Calculated properties

compound & space group & system & method & electron-phonon coupling strength λ & mean free path le of conduction electrons at 300 K [nm] \\
\hline
Zn2Ca & Fd-3m & - & GGA-PBEsol & 0.463 & 7.037 \\
MoWHfTa & F-43m & using the TaNbWMo cell parameters & GGA-PBEsol & 0.612 & 5.994 \\